Simulation summary

Task: estimate the DFT-PBEsol result for InGa₃As₃Bi in Amm2 (at p = 1 GPa).
Answer: volume 26 Å³ per atom

Q: What does DFT-PBE give for CsPbCl₂Br perovskite in P4/mmm?
A: The volume is 40 Å³ per atom.